Calculated properties

Formula & Space group & Functional & Result \\
\hline
TiCoB$_3$ & Imma & DFT (r2SCAN) & shear modulus 223 GPa; Young's modulus 529 GPa \\
CsMg4P3 & P4/mmm & r2SCAN+rVV10 & net magnetic moment 0.00 μB/atom \\